DFT results

Ni at a Co site of the [001] Σ5 (310) symmetric tilt grain boundary in C1 (CaF2-type) CoSi2, 0.89 nm² per solute atom
functional: r2SCAN
remark: not checked against measurements
solute binding energy at the most stable site relative to a substitutional site in bulk CoSi2, negative if bound: -0.13 eV

silver substituted for silicon at the coincidence interface between silicon-terminated CoSi2(111) and tantalum-terminated WC-structured TaN(0001), substituting at the most open Si lattice site, areal density one solute per 0.86 nm², 7:12 cell matching, rotation angle 10.9°, TaN in-plane strains of -2.2% and -2.2%
functional: r2SCAN
remark: not checked against measurements; an idealized interface, with no sites tried inside the TaN
impurity segregation energy with respect to a substitutional lattice site in bulk CoSi2 (negative if bound): 0.48 eV

Al substituting for Co at the coincidence interface of Si-terminated CoSi2(111) with bcc Ta(110), on the Co site 1.2 Å from the interface, 1 solute atom per 1.22 nm², 5:8 surface cell match, 24.7° rotation, Ta strained by 0.5% and -1.5%
functional: r2SCAN
remark: not checked against measurements; an idealized interface, with no sites tried inside the Ta
impurity segregation energy with respect to a substitutional lattice site in bulk CoSi2 (negative if bound): -0.23 eV

Mo substituting for Si at the coincidence interface of Si-terminated CoSi2(111) with β-Si3N4(0001), substituting on the most open Si site, one solute atom per 0.49 nm², matched at 4:1 surface cells, rotated by 0°, Si3N4 strained by -1.2% and -1.2%
functional: r2SCAN
remark: not checked against measurements; an idealized interface, with no sites tried inside the Si3N4; depends on the coverage, as the cell is narrow
impurity segregation energy with respect to a substitutional lattice site in bulk CoSi2 (negative if bound): -0.15 eV